copper in Fm-3m, #225, Zr-Cl complex formed by replacing two Cu atoms with one Zr and one Cl, supercell size: 108 sites | RPBE on rescaled r2SCAN geometries (remark: not checked against measurements; only an order of magnitude, with no vibrational entropy) | common logarithm of the equilibrium pair formation constant at 100 °C (pairs over the product of unbound solutes, each normalised per host atom, at infinite dilution) 5.2 | common logarithm of the equilibrium pair formation constant at 400 °C (pairs over the product of unbound solutes, each normalised per host atom, at infinite dilution) 3.4